Simulation summary

- triclinic ordered Al0.625In0.125Ga0.25Sb0.5As0.5 (P1, No. 1): HSE06 hybrid DFT volume 27 Å³ per atom
- tetragonal AuRhSr2C (P4/mmm, No. 123): DFT (PBEsol) volume 22 Å³ per atom
- cubic Co3InN (Pm-3m, No. 221): MACE-MPA-0 (machine-learned potential) volume 11 Å³ per atom
- orthorhombic ordered In0.2Ga0.6Al0.2P0.6As0.4 (C222, No. 21): HSE06 hybrid DFT volume 22 Å³ per atom
- Zr4V8W4C5N3 (Fmm2): r2SCAN meta-GGA volume 12 Å³ per atom
- tetragonal ordered NbW0.5Mo0.5 (P4/mmm, No. 123): r²SCAN+rVV10 volume 17 Å³ per atom
- monoclinic InBiS3 (Cm, No. 8): r²SCAN+D3(BJ) volume 24 Å³ per atom
- triclinic ordered RbPt2Se1.5S1.5 (P1, No. 1): HSE06 hybrid DFT volume 26 Å³ per atom